Calculated properties

[HSE06] In2Sn17 (C2, monoclinic): theoretical least direct gap = 1.04 eV
[at 0 K, r²SCAN+rVV10] NaBiP2S6 (Pc, monoclinic): largest clamped Pockels coefficient r = 24.28 pm/V, clamped n³r in the best direction = 412.4 pm/V, largest clamped n³r over the permittivity along the field = 20.73 pm/V
[r²SCAN+rVV10] MoSb2O6 (Pc): formation energy = -1.8 eV per atom
[PBEsol] NaSnTe2 (R-3m): logarithmic mean energy of the phonons that couple = 7.5 meV, London penetration depth without defects = 74 nm, coherence length without defects = 868 nm, product of λ and the phonons' mean square energy = 42 meV²
[r²SCAN] Zr4Ti3GeO16 (P1): magnetic moment = 0.0 μB per atom
[r²SCAN+rVV10] Cd3SbI3 (Pm): formation energy = -0.5 eV per atom
[r²SCAN] ilmenite-type LiAsO3 (R-3): magnetic moment = 0.0 μB per atom
[r²SCAN] BaPd2P4 (I4/mmm): width of the hyperbolic range of photon energy = 0.00 eV, chroma C* = 11, lightness L* = 67, redness a* = -2, yellowness b* = 11, least plasma energy over polarisations = 2.54 eV
[r²SCAN] RbHgScTe3 (Cmcm, orthorhombic): theoretical band gap = 1.1 eV
[r²SCAN] LaOBr (P4/nmm, tetragonal): density = 5.95 g/cm³, energy above competing phases = -161 meV/atom, cohesive energy = 6.00 eV/atom; vs lab value: density 6.11 g/cm³ (PbFCl type, X-ray density from lattice constants, X-ray diffraction)
[PBEsol] BaAgSn3 (I4mm): volume = 28 Å³ per atom
[PBEsol] HfIrSn4 (P4/nbm, tetragonal): theoretical band gap = 0.0 eV
[r²SCAN] ordered CrSe0.5S0.5 (C2, monoclinic): density = 4.93 g/cm³, energy above competing phases = 39 meV/atom, cohesive energy = 3.88 eV/atom
[r²SCAN] AgBiTi2O6 (R3, rhombohedral): magnetic moment = 0.0 μB per atom
[r²SCAN+rVV10] GaSCl (Pnma): volume = 26 Å³ per atom
[r²SCAN+rVV10] Rb2PbF6 (P-3m1, trigonal): formation energy = -2.7 eV per atom